Simulation summary

formula & symmetry & case & method & result \\
\hline
Co$_{5}$Si & No. 65 & ferromagnetic (100) planes stacked antiferromagnetically & PBEsol & unit-cell edge length a 3.418 Å; unit cell dimension b 10.24 Å; c lattice constant 3.431 Å; ρ$_{calc}$ 8.924 g/cm^3; average nearest-neighbor distance 2.404 Å \\
B2SbAs & Cm & - & HSE06 & unit-cell edge length a 13.15 Å; unit cell dimension b 3.522 Å; c lattice constant 8.446 Å; ρ$_{calc}$ 5.785 g/cm^3; average nearest-neighbor distance 2.117 Å; angle β between the conventional lattice vectors a and c 106.0 ° \\